Computed values

* BaKSb in P4/nmm: mBJ lowest photon energy hν with α ≥ 10 μm⁻¹ 2.342 eV, R at 589 nm 25.66 %, index of refraction at 589 nm 3.039, extinction coefficient k at 589 nm 0.198, index of refraction at 193 nm 0.772, extinction coefficient k at 193 nm 1.228
* delafossite CuYO2 in R-3m: HSE06 lowest photon energy hν with α ≥ 10 μm⁻¹ 4.145 eV, R at 589 nm 11.21 %, index of refraction at 589 nm 2.007, extinction coefficient k at 589 nm 0.000, index of refraction at 193 nm 1.644, extinction coefficient k at 193 nm 0.568
* IrNaRb2O6 in Fm-3m: HSE06 lowest photon energy hν with α ≥ 10 μm⁻¹ 2.186 eV, R at 589 nm 32.48 %, index of refraction at 589 nm 3.636, extinction coefficient k at 589 nm 0.221, index of refraction at 193 nm 1.636, extinction coefficient k at 193 nm 0.001
* ZnMg5O6 in P-6m2: r2SCAN lowest photon energy hν with α ≥ 10 μm⁻¹ 5.043 eV, R at 589 nm 7.380 %, index of refraction at 589 nm 1.746, extinction coefficient k at 589 nm 0.000, index of refraction at 193 nm 1.865, extinction coefficient k at 193 nm 0.312
* NaIO3 in Pmn21: PBEsol lowest photon energy hν with α ≥ 10 μm⁻¹ 3.045 eV, R at 589 nm 16.55 %, index of refraction at 589 nm 2.372, extinction coefficient k at 589 nm 0.029, index of refraction at 193 nm 1.576, extinction coefficient k at 193 nm 1.039; vs experiment: NaIO3 (orthorhombic, Pnma): refractive index 1.74 (at 589 nm, greatest principal value)
* TlSb2O4Br in P4/mmm: LDA lowest photon energy hν with α ≥ 10 μm⁻¹ 2.206 eV, R at 589 nm 29.64 %, index of refraction at 589 nm 3.372, extinction coefficient k at 589 nm 0.236, index of refraction at 193 nm 1.391, extinction coefficient k at 193 nm 1.617
* LiO in P42/mnm: mTASK lowest photon energy hν with α ≥ 10 μm⁻¹ 10.15 eV, R at 589 nm 3.121 %, index of refraction at 589 nm 1.429, extinction coefficient k at 589 nm 0.000, index of refraction at 193 nm 1.529, extinction coefficient k at 193 nm 0.084
* ordered K0.5Na0.5CsSe in P4mm: r2SCAN lowest photon energy hν with α ≥ 10 μm⁻¹ 3.002 eV, R at 589 nm 15.00 %, index of refraction at 589 nm 2.264, extinction coefficient k at 589 nm 0.015, index of refraction at 193 nm 1.231, extinction coefficient k at 193 nm 1.075
* LuAgF4 in P4/mmm: HSE06 lowest photon energy hν with α ≥ 10 μm⁻¹ 7.552 eV, R at 589 nm 4.288 %, index of refraction at 589 nm 1.522, extinction coefficient k at 589 nm 0.000, index of refraction at 193 nm 1.668, extinction coefficient k at 193 nm 0.026
* ZnSnSe2 in Pmmn: sX-LDA (remark: doubtful) lowest photon energy hν with α ≥ 10 μm⁻¹ 1.640 eV, extinction coefficient k at 589 nm 1.238
* CsRbMgSe2 in I-4m2: r2SCAN+rVV10 lowest photon energy hν with α ≥ 10 μm⁻¹ 2.770 eV, R at 589 nm 17.39 %, index of refraction at 589 nm 2.427, extinction coefficient k at 589 nm 0.094, index of refraction at 193 nm 1.410, extinction coefficient k at 193 nm 1.162
* PbSrLi2As2 in P-3m1, constrained to the Li2SrPbSb2 lattice: TASK lowest photon energy hν with α ≥ 10 μm⁻¹ 1.794 eV, R at 589 nm 45.18 %, index of refraction at 589 nm 4.772, extinction coefficient k at 589 nm 1.227, index of refraction at 193 nm 1.322, extinction coefficient k at 193 nm 1.341